At the PET-OMAD-S (machine-learned potential) level, the indium gold selenide InAu3Se2 (Pmmm) (remark: doubtful: it relaxed to a cell whose proportions differ from the given one's by over 8%) shows a softest optical mode frequency at q = 0 (negative if unstable) of -161.5 cm⁻¹.
At the MACE-MPA-0 (machine-learned potential) level, the barium hafnium oxide BaHf3O6 (P4/mmm) shows a softest optical mode frequency at q = 0 (negative if unstable) of -229.8 cm⁻¹.
According to SevenNet-0 (machine-learned potential), NaLiHg intermetallic (P-6m2) has a softest optical mode frequency at q = 0 (negative if unstable) of -43.09 cm⁻¹.
At the SevenNet-0 (machine-learned potential) level, ZrSiC2 (P6_3mc) shows a softest optical mode frequency at q = 0 (negative if unstable) of 68.08 cm⁻¹.
According to r²SCAN+D3(BJ), Mo2W2S5Se3 (P3m1) ((0001) plane strained biaxially by +2.4%) has a softest optical mode frequency at q = 0 (negative if unstable) of 17.40 cm⁻¹.
According to optB88-vdW, HfSe2 (P63/mmc) has a softest optical mode frequency at q = 0 (negative if unstable) of 24.04 cm⁻¹.
At the r2SCAN level, Al4PSb2As (Pmm2) (at 8 GPa) shows a softest optical mode frequency at q = 0 (negative if unstable) of 60.21 cm⁻¹.
At the r2SCAN level, delafossite InAgO2 (R-3m) shows a softest optical mode frequency at q = 0 (negative if unstable) of 81.64 cm⁻¹.
At the PBE level, the cadmium magnesium zinc selenide CdMgZn2Se4 (P-42m) ((110) plane strained biaxially by +2.4%) shows a softest optical mode frequency at q = 0 (negative if unstable) of 57.70 cm⁻¹.
According to r2SCAN, GeSi7 (Pmm2) (sheared by +1.5% between the [100] and [010] axes) has a softest optical mode frequency at q = 0 (negative if unstable) of 116.2 cm⁻¹.
According to PBE, Pt3Fe intermetallic (Pm-3m) (cell parameters taken from Ni3Fe) has a softest optical mode frequency at q = 0 (negative if unstable) of 195.9 cm⁻¹.
At the EAM (force field) level, gamma-CuTi shows a softest optical mode frequency at q = 0 (negative if unstable) of 166.8 cm⁻¹.
According to r²SCAN+rVV10, W3MoS8 (P-6m2) has a softest optical mode frequency at q = 0 (negative if unstable) of 17.50 cm⁻¹.
According to MACE-MPA-0 (machine-learned potential), the zirconium niobium oxide ZrNb3O8 (Pmmm) has a softest optical mode frequency at q = 0 (negative if unstable) of 40.91 cm⁻¹.
According to SevenNet-l3i5 (machine-learned potential), the tantalum rhenium lead silicide TaRePb2Si2 (C2/m) has a softest optical mode frequency at q = 0 (negative if unstable) of -93.61 cm⁻¹.
At the r2SCAN level, hexagonal diamond Si shows a softest optical mode frequency at q = 0 (negative if unstable) of 108.8 cm⁻¹.
At the r2SCAN level, the silver sulfide Ag2S (Pn-3m) shows a softest optical mode frequency at q = 0 (negative if unstable) of 11.33 cm⁻¹.
According to PBE, a 2D sheet of C has a softest optical mode frequency at q = 0 (negative if unstable) of 869.9 cm⁻¹.
At the EAM (force field) level, AgAl intermetallic (Pmmn) ((010) plane strained biaxially by +2.4%) (remark: doubtful: it relaxed to a cell whose proportions differ from the given one's by over 8%) shows a softest optical mode frequency at q = 0 (negative if unstable) of 86.02 cm⁻¹.
At the r2SCAN level, PbSi7C8 (P3m1) (at 20 GPa) shows a softest optical mode frequency at q = 0 (negative if unstable) of 58.89 cm⁻¹.
According to MACE-MPA-0 (machine-learned potential), ScTaO4 (I-4m2) has a softest optical mode frequency at q = 0 (negative if unstable) of 93.35 cm⁻¹.
According to MACE-MPA-0+D3(BJ) (machine-learned potential), the lead zirconium tin oxide Pb2ZrSnO6 (Amm2) has a softest optical mode frequency at q = 0 (negative if unstable) of -88.31 cm⁻¹.
According to r2SCAN, the tungsten molybdenum oxide WMoO6 (P4cc) has a softest optical mode frequency at q = 0 (negative if unstable) of -188.3 cm⁻¹.
At the PBEsol level, Sc2AlN3 (Immm) (+2.25% shear strain between [001] and [100]) shows a softest optical mode frequency at q = 0 (negative if unstable) of 123.1 cm⁻¹.
At the SevenNet-0 (machine-learned potential) level, GeSi3 (Imm2) ((010) plane strained biaxially by +1%) shows a softest optical mode frequency at q = 0 (negative if unstable) of 93.61 cm⁻¹.
According to rSCAN, a 2D sheet of HfSSe (+2.4% equibiaxial in-plane strain) has a softest optical mode frequency at q = 0 (negative if unstable) of 109.0 cm⁻¹.
According to rigid-ion Morse (force field), cubic BaSnO3 (Pm-3m) (-0.5% uniaxial strain along [111]) has a softest optical mode frequency at q = 0 (negative if unstable) of 140.1 cm⁻¹.
According to PET-OMat-S (machine-learned potential), Cu3Au-type PtNi3 has a softest optical mode frequency at q = 0 (negative if unstable) of 152.9 cm⁻¹.
At the SevenNet-0 (machine-learned potential) level, the sodium lanthanum titanium oxide NaLaTi2O6 (P4/mmm) shows a softest optical mode frequency at q = 0 (negative if unstable) of -72.88 cm⁻¹.
According to PBEsol, NbZn intermetallic (P4/mmm) has a softest optical mode frequency at q = 0 (negative if unstable) of 180.7 cm⁻¹.
According to PET-OMat-S (machine-learned potential), Hf3Si3N8 (R3) has a softest optical mode frequency at q = 0 (negative if unstable) of 86.80 cm⁻¹.
According to rVV10, SnGeSe2 (Pmn2_1) has a softest optical mode frequency at q = 0 (negative if unstable) of 25.11 cm⁻¹.